Computed values

| Formula | Symmetry | Case | Functional | Remark | Result |
|---|---|---|---|---|---|
| O interstitial in amorphous Ga-Zn-O (Ga:Zn = 5:1) | - | at a site where it rests at charge 0 as a peroxide ion, with O bonded to Ga at 2.06 Å, Ga at 2.07 Å, and O bonded to Ga at 1.93 Å, Ga at 2.06 Å, Fermi level at the conduction band minimum, against ½O2 | DFT-r2SCAN | a learned potential made the glass; not checked against measurements, and a related check on crystals missed; one site in one model | formation energy (charge 0) 0.54 eV; formation energy (charge -2) -2.27 eV |
| gas-phase reaction SeH(NEtMe) → SeH2 + MeN=CHMe | - | - | ωB97M(2)//PBE0-D3(BJ) | not checked against measurements | reaction enthalpy at 298 K 4.7 kJ/mol |
| Al2SiO5 in non-crystalline form | - | one triplet O2 molecule, at one cell's bottleneck, in a ring of 3 Al, 4 Si and 7 O atoms, centred 1.56 Å from the nearest atom of the undisturbed glass, closest contact O to O 2.28 Å | r2SCAN+rVV10 | not checked against measurements; a learned potential made the glass; bonds of the glass change; the search can miss sites where the gas takes an electron or reacts | barrier to permeation (highest point of the easiest path through the glass, relative to the free gas) 2.46 eV; zero-point correction to the barrier to permeation 0.06 eV |
| Σ = 3 (11-1)_1/(-1-15)_2 asymmetrical [1-10] tilt boundary in b.c.c. molybdenum | - | - | LAK + Landauer transport | the same calculation in r2SCAN missed its lab check | specific resistance 0.777 fΩ m²; mean electron reflection probability (incident from the (11-1) grain) 47.1 %; mean electron reflection probability (incident from the (-1-15) grain) 48.4 %; Landauer conductance per area 0.6142 ×10¹⁵ S/m² |
| a-Al2O3 (7.2 OH/nm²) | - | reaction O-H* + MoO2Cl2 → O-MoO2Cl* + HCl at a full inhibitor layer of pivalic acid (bound by tBuCOOH + OH* → C5H9O2* + H2O; 3.6 per nm²), less one molecule per cell,, 1.11 nm² cell | rev-vdW-DF2//r2SCAN+rVV10 | not checked against measurements; one patch of a glass that a learned potential made; the slab has a lower form | reaction energy (from the separated reactants to the separated products) -0.05 eV |
| monoclinic gallia | - | Sb dopant on a Ga site, in its lowest form at each charge | DD-r2SCAN | not checked against measurements | relaxation volume (charge 0) 14.9 Å³; slope of the formation energy with tensile biaxial strain in the (001) plane (charge 0) -272 meV/%; slope of the formation energy with tensile strain under uniaxial stress along [100] (charge 0) -63 meV/% |
| hexafluoroacetylacetone (enol) adsorbed on bare InP(110) | - | coverage 0.68 per nm², intact | HSE06-D3//r2SCAN+rVV10 | the same calculation in r2SCAN+rVV10 missed its lab check | adsorption energy (negative if bound) -1.24 eV |
| clean Ru(0001) surface | - | MoCl5 adsorbed on a full inhibitor layer of butylphosphonic acid (bound by BuPO3H2 → PC4H10O3* + ½ H2; 5.7 per nm²), less one molecule per cell,, 1.57 nm² cell | transition-state theory on rev-vdW-DF2//r2SCAN+rVV10 | not checked against measurements; each molecule is taken to wait as the bound ion; the adsorbed precursor is ionized, so this holds only at about one per cell; the reference layer relaxed to a lower form; with estimated vibrations | Arrhenius activation energy of molecular desorption (400 °C) 1.53 eV; log10 of the rate constant of molecular desorption in s⁻¹ (250 °C) 2.1; log10 of the rate constant of molecular desorption in s⁻¹ (400 °C) 5.4; log10 of the rate constant of molecular desorption in s⁻¹ (550 °C) 7.5 |
| amorphous Si2N2O with 1.7 NH2, 3.4 OH and 3.4 NH per nm² | - | reaction N-H* + Hf(NEtMe)4 → N-Hf(NEtMe)3* + HNEtMe (Hf(NEtMe)4 = tetrakis(ethylmethylamido)hafnium), 1.18 nm² cell | optB88-vdW//r2SCAN+rVV10 | r2SCAN+rVV10 missed its lab check on barriers; crowded by its periodic images; its edge-sharing tetrahedra may be unusually reactive; one patch of a glass that a learned potential made; the slab has a lower form | activation barrier (from the adsorbed state) 0.40 eV; transition-state energy (relative to the separated reactants) -1.19 eV |
| CuAu-ordered GaAlAs2 | P-4m2 | interstitial W atom, an ordered alloy | DFT-r2SCAN | - | distance from the W atom to its nearest neighbour, Ga (charge +3) 2.67 Å; distance from the W atom to its nearest neighbour, Ga (charge +2) 2.59 Å; distance from the W atom to its nearest neighbour, Ga (charge +1) 2.55 Å; distance from the W atom to its nearest neighbour, Ga (charge 0) 2.52 Å |
| amorphous HfO2 between TiN(001) electrodes with 5.2 more O per nm² | - | Hf atom (bonded to 6 O at 1.96 to 2.20 Å and 1 N at 2.57 Å; 2.1 Å from the defect's centre; 2.5 Å into the amorphous HfO2 from the electrode's outer plane) at an O vacancy (2.1 Å into the amorphous HfO2 from the electrode's outer plane) in a stack | r2SCAN ΔSCF | atoms' shifts narrowly missed their lab check; one small model of the interface; the stack has a lower, rebuilt form; includes a wider rearrangement of the stack; atoms move off their sites; the frozen core made Hf's shifts 21% too large in test molecules | core-level Hf 4f binding-energy shift (relative to the same atom without the defect) -0.23 eV |
| clean GaN(0001)-2×2 with Ga adatoms | - | band of the symmetric stretch of H bonded to two Ga (mixed with the antisymmetric stretch of H bonded to two Ga; one mode per cell) at the reacting site after the step H2(g) → H* + H* (at an adatom and the nearest rest atom (bare Ga and bare Ga)), 1.0 nm² cell | r2SCAN+rVV10 | the product may have lower forms | share of the named motion in the band 51 % |
| t-Hf0.5Zr0.5O2 (100) slab in vacuum (P42/nmc, 6 cation layers) | - | indexed on a 3.6 × 3.6 × 5.2 Å cell, Hf and Zr in alternate planes, bare | r2SCAN+rVV10 | not checked against measurements; the film left that phase as it relaxed, and what it became depends on the search; the k-mesh can miss a band edge | ionisation energy (mean of both faces) 6.01 eV; electron affinity (mean of both faces) 1.97 eV; calculated band gap (counting any surface states) 4.04 eV |
| C15 LaIr2 | - | r2SCAN structure | PBEsol + Boltzmann transport with a constant relaxation time | the same calculation in r2SCAN missed its lab check on Hall coefficients for a constant mean free path | ordinary weak-field Hall coefficient at 295 K (negative if electron-like) -6.08 ×10⁻¹⁰ m³/C |
| the gas-phase dissociative ionization e⁻ + AlCpH2 → AlCpH + H⁺ + 2 e⁻ | - | - | PBE0-D3(BJ)//ωB97X-D3(BJ) | not checked against measurements | thermochemical threshold energy at 0 K 16.78 eV |
| Cu atom inserted into amorphous LaAlO3 | - | charge 0, mean over cells' lowest sites | r2SCAN+rVV10 on r2SCAN geometries | not checked against measurements; a learned potential made the glass; charge or spin leaves the guest in some cells | solution energy (against bulk Cu) 2.44 eV; solution energy (against a free Cu atom) -1.70 eV |
| amorphous In-Ga-Zn oxide (In:Ga:Zn = 4:1:1) | - | Ga atom (neighbours O at 1.87, 1.90 and 2.00 Å; H at 1.58 Å; nearest metal In at 3.05 Å; 1.58 Å from the defect) at an O vacancy holding one H (charge +1; as H on metal; the missing O was bonded to 1 In and 2 Ga; nearest metals Ga at 1.8 Å, In at 2.3 Å, Ga at 2.7 Å, In at 3.6 Å and In at 3.6 Å) | HSE06 ΔSCF on r2SCAN geometries | not checked against measurements; a learned potential made the glass; without the cell's charged background, about 0.2 eV higher per unit of positive charge | core-level Ga 2p binding-energy shift (relative to its element's mean in the defect-free film) 0.00 eV |
| amorphous In-Zn-O with In:Zn = 1:1 | - | Zn atom (bonded to 4 O; 3.02 Å from the defect) at interstitial H (charge -1; as a hydroxyl; nearest metals Zn at 2.5 Å, Zn at 2.6 Å, Zn at 2.7 Å, In at 2.8 Å and Zn at 3.0 Å) | DFT-r2SCAN | such values missed their lab check; a learned potential made the glass; it may ionize in a larger cell; metals trap two of the electrons, and in HSE06 such forms are almost never as stable as charge +1; includes a lasting rearrangement of the glass | quadrupole coupling C_Q of ⁶⁷Zn 33.0 MHz; field-gradient asymmetry η 0.65 |
| α-cristobalite SiO2(101) with 4.9 single silanols per nm² | - | reaction O-H* + SiMe3(NHSiMe3) → O-SiMe3* + SiMe3(NH2) (first ligand exchange), 1.63 nm² cell | ωB97M-V//r2SCAN+rVV10 with a CCSD(T) cluster correction | r2SCAN+rVV10 missed its lab check on barriers | activation barrier (from the adsorbed state) 0.82 eV; transition-state energy (relative to the separated reactants) -0.09 eV; reverse barrier (from the adsorbed products) 1.21 eV; overall barrier (largest rise from any state to a later one, desorption included) 0.82 eV |
| bare Ir(111) surface | - | ordered monolayer of the thiol C4H10S (R-SH → RS* + ½ H2, R = butyl), 5.24 molecules per nm², 1 per cell | rev-vdW-DF2 | this kind of calculation missed its lab check | monolayer thickness (from the uncoated surface's top atom to the molecules', not counting H) 7.1 Å |
| a-In–Ga–Zn–O with cation ratio In:Ga:Zn = 4:2:3 | - | In atom (bonded to 6 O at 2.10 to 2.38 Å), defect-free, quenched sample 4 | HSE06 on r2SCAN geometries | such values missed their lab check, which had only other elements; a learned potential made the glass | quadrupole coupling C_Q of ¹¹⁵In -169 MHz |
| clean ruthenium (0001) versus OH-terminated amorphous SiO2 (4.1 OH/nm²) | - | initial uptake of (ethylcyclopentadienyl)(pyrrolyl)ruthenium after the inhibitor acetic acid (100 Pa; a layer with a one-molecule gap in each cell wherever it stays), precursor at 10 Pa | transition-state theory on optB88-vdW//r2SCAN+rVV10 (no better than guessing on published processes) | r2SCAN+rVV10 missed its lab check on sticking probabilities; first steps on ideal surfaces, not a film's selectivity; one patch of a glass that a learned potential made; the limits are for a further step that takes 1 s or no time; the slab has a lower form; this approach missed its lab check on selectivity; uptake on Ru(0001) is rough; uptake on SiO2 may be too low | lower limit of log10 of the uptake rate on Ru(0001) over that on SiO2 (150 °C) -18.0; upper limit of log10 of the uptake rate on Ru(0001) over that on SiO2 (150 °C) -11.5 |
| initially bare wurtzite ZnO(10-10), after replacing 8.9 O per nm² by 2 F each | - | 1.34 nm² cell | r2SCAN+rVV10 | from a provisional projection | mean F-Zn ICOHP (added F bonded to 4 Zn, with at least one of those over 0.6 Å above it) -0.87 eV; mean F-Zn bond order ICOBI (added F bonded to 4 Zn, with at least one of those over 0.6 Å above it) 0.09 |
| gas-phase ion-pair formation e⁻ + MoO2Cl2(NHMe2) → MoO2Cl(NHMe2)⁺ + Cl⁻ + e⁻ | - | - | B2GP-PLYP-D3(BJ)//ωB97X-D3(BJ) | not checked against measurements | thermochemical threshold energy at 0 K 6.97 eV |
| gas-phase reaction As(NMe2)3 + H2O → As(NMe2)2(OH) + HNMe2 | - | - | CCSD(T)//PBE0-D3(BJ) | not checked against measurements; the barrier from the reactants' complex may be much higher | activation enthalpy at 298 K (one step, from separated reactants) 76.0 kJ/mol |
| joint attack of aqueous HF and H3O⁺ on cluster-modeled low-k organosilicate (Si(OSiH3)3-CH3) with Si-C bond rupture | - | 3 further explicit waters, etchant at 1 mol/L, its parts already together, associative path | r2SCAN-D4/SMD//B3LYP-D4 | this method missed its lab check | Gibbs energy barrier at 25 °C (largest rise from the reactants or any minimum reached first) 164.0 kJ/mol; log10 of the Eyring rate per bond in s⁻¹ (25 °C, 1 mol/L of preassociated etchant) -15.9 |
| Si(100)-(2×1), with one H on each dimer atom | - | reaction Si-H* + Hf(NMe2)4 → Si-Hf(NMe2)3* + HNMe2 (Hf(NMe2)4 = tetrakis(dimethylamido)hafnium) at a full inhibitor layer of butylphosphonic acid (bound by BuPO3H2 + H* → PC4H10O3* + H2; 5.1 per nm²), less one molecule per cell,, 1.18 nm² cell | optB88-vdW//r2SCAN+rVV10 | not checked against measurements; a structure isn't fully relaxed; a surface atom is drawn up, over an unknown barrier; from a constrained structure, not a true saddle; its electronic state is in doubt; other bonds change too | transition-state energy (relative to the separated reactants) 5.78 eV; activation barrier (from the adsorbed state) 6.75 eV |
| unimolecular decomposition of CFCl3(g) to CCl3(g) and F(g) | - | - | CCSD(T)//ωB97X-D3(BJ) | not checked against measurements | bond dissociation energy at 0 K 4.50 eV |
| gaseous MnCl(CO)3⁺ | - | sextet, cation of: tricarbonylchloromanganese | ωB97X-D3(BJ) | - | Mn-Cl distance 2.160 Å; Mn-C distance (center to ligand) 2.297 Å; smallest C-Mn-C angle 108 degrees; largest C-Mn-C angle 109 degrees; smallest C-Mn-Cl angle 110 degrees; largest C-Mn-Cl angle 111 degrees |
| clean W(110) surface | - | reaction AlMe2(OiPr) → AlC4H10O* + CH3* (AlMe2(OiPr) = isopropoxodimethylaluminium) at a full inhibitor layer of (dimethylamino)trimethylsilane (bound by SiMe3(NMe2) → SiC5H14N* + ½ H2; 2.0 per nm²), less one molecule per cell,, 1.48 nm² cell, gas at 10 Pa | transition-state theory on optB88-vdW//r2SCAN+rVV10 | not checked against measurements; from a constrained structure, not a true saddle; the product can fall back, so it assumes a further step that takes 1 s; with estimated vibrations | log10 of the net rate per site in s⁻¹, ignoring competing reactions (150 °C) -0.3; log10 of the net rate per site in s⁻¹, ignoring competing reactions (250 °C) -0.3; log10 of the net rate per site in s⁻¹, ignoring competing reactions (350 °C) -0.2 |
| HfO2/SiO2 dielectric stack on the (001) surface of Si0.75Ge0.25 constrained in plane to the Si lattice constant | - | O atom (bonded to 2 Si at 1.65 to 1.66 Å with an angle of 139°; 2.6 Å from the defect's centre; 2.9 Å into the amorphous SiO2 from the Si0.75Ge0.25/SiO2 interface at the channel's upper face) at an O vacancy (charge 0; 2.2 Å into the amorphous SiO2 from the Si0.75Ge0.25/SiO2 interface at the channel's upper face) in a stack | r2SCAN ΔSCF on HSE06 geometries | atoms' shifts narrowly missed their lab check; one small model of the interface; the alloy is an ordered stand-in | core-level O 1s binding-energy shift (relative to the mean line inside the amorphous SiO2 on the channel's upper face without the defect) -0.39 eV |
| InGaZnO4 (R3m) with Be on 6.25% of the Zn sites (7.7×10²⁰ cm⁻³) | - | crystal with Ga and Zn in separate layers, periodic array of neutral dopants, at the undoped r2SCAN lattice, no spin-orbit coupling | DFT-r2SCAN | the same calculation in HSE06 missed its lab check | calculated change in the band gap on doping (between the host-like band edges) 0.040 eV |